HSE06 run on ordered ZnS₀.₄Se₀.₂Te₀.₄ [Cm], biaxial ε_∥ = +1%, (001) plane finished: volume = 24 Å³/atom